Compound  Symmetry  System  Method  Remark  Defect formation enthalpy ΔHf [eV]
Ba1 F6 In1 V1  P3m1  neutral He_i, 27-atom cell, chemical potentials of the pure elements  DFT (PBEsol)  -  0.80
Hf2 Pd9 Zr1  P4/mmm  neutral Zr_Pd (site 3 of 4), 24-atom cell, chemical potentials of the pure elements  DFT (r2SCAN)  -  2.16
ordered In0.375Ga0.625P  Cm  neutral P_Ga (site 2 of 5), 48-atom cell, chemical potentials of the pure elements  optB88-vdW  doubtful: it includes the strain energy of another functional's geometry  2.65
PrCoGe  P4/nmm  neutral Pr vacancy, 24-atom cell, from the pure elements  DFT (PBEsol)  doubtful  3.01
As12 La1 Os4  Im-3  neutral As_Os, 34-atom cell, chemical potentials of the pure elements  DFT (r2SCAN)  -  2.35
O5 P1 Rh1  C2/c  neutral V_Rh, 28-atom cell, chemical potentials of the pure elements  BEEF-vdW  doubtful: it includes the strain energy of another functional's geometry  6.63
Ba5BiAs2  I4/mcm  neutral Ba vacancy (4-fold site), 32-atom cell, from the pure elements  vdW-DF-cx  doubtful: it includes the strain energy of another functional's geometry  1.51
sodium hexafluorozirconate (Na2ZrF6)  P-31m  neutral O_i, 27-atom cell, chemical potentials of the pure elements  DFT (LDA)  doubtful: it includes the strain energy of another functional's geometry  2.21
Ag1 Mg5 Zn2  Fmmm  neutral V_Ag, 32-atom cell, chemical potentials of the pure elements  MACE-MPA-0 (machine-learned potential)  -  1.05
ordered Sc0.5In0.5N  Pmmm  neutral V_N (next to 6 In), 24-atom cell, chemical potentials of the pure elements  r2SCAN+rVV10  -  2.48
Ag1 Cr1 Se3 Sr1  P21/m  neutral Se_Ag, 24-atom cell, chemical potentials of the pure elements  r2SCAN+rVV10  -  1.58
Pd1 Se6 W1 Zr1  -  neutral W_Se (site 6 of 6) in a sheet, 27-atom cell, chemical potentials of the pure elements  mBEEF  doubtful: it includes the strain energy of another functional's geometry  3.89
cobalt disulfide (CoS2)  Pa-3  neutral Co_S, Co-rich environment, 24 atoms per supercell  DFT (PBEsol)  -  1.14
Ag4BiSb  F-43m  neutral Ag vacancy, 24-atom cell, from the pure elements  hybrid DFT (HSE06)  doubtful: it includes the strain energy of another functional's geometry  0.50
In1 O4 Pd2  I41/a  neutral H_i, 28-atom cell, chemical potentials of the pure elements  hybrid DFT (HSE06)  doubtful: it includes the strain energy of another functional's geometry  -1.23
Cu3 O4 Sr1  P4/mmm  neutral Ar_i, 32-atom cell, chemical potentials of the pure elements  PET-OMat-S (machine-learned potential)  -  2.50
Ge10 Si1 Sn1  P3m1  neutral Si_Sn, 48-atom cell, chemical potentials of the pure elements  hybrid DFT (HSE06)  doubtful: it includes the strain energy of another functional's geometry  -0.39
MgCdSSe  Cm  neutral Mg vacancy (next to 1 S and 3 Se), 36-atom cell, from the pure elements  LAK  doubtful: it includes the strain energy of another functional's geometry  5.56
MgSc2VO6  P1  neutral Ar interstitial, 30-atom cell, from the pure elements  DFT (r2SCAN)  -  6.67
As2 Ba1 Mg2  I4/mmm  neutral V_As, 45-atom cell, chemical potentials of the pure elements  hybrid DFT (HSE06)  doubtful: it includes the strain energy of another functional's geometry  3.54
As5 Ga4 In2 Sb1  C2  neutral V_As (site 2 of 3), 24-atom cell, chemical potentials of the pure elements  optB88-vdW  doubtful: it includes the strain energy of another functional's geometry  1.97
Hf3 S2 Se1 Te3  Cm  neutral Te_S (site 2 of 2), 27-atom cell, chemical potentials of the pure elements  rVV10  -  1.39
C3 Nb2 Y2  P-1  neutral V_C (next to 2 Nb), 35-atom cell, chemical potentials of the pure elements  hybrid DFT (HSE06)  doubtful: it includes the strain energy of another functional's geometry  1.73
Ba2 Ga4 Si3 Zn1  P-4m2  neutral V_Si (5-fold site), 30-atom cell, chemical potentials of the pure elements  DFT (LDA)  doubtful: it includes the strain energy of another functional's geometry  1.36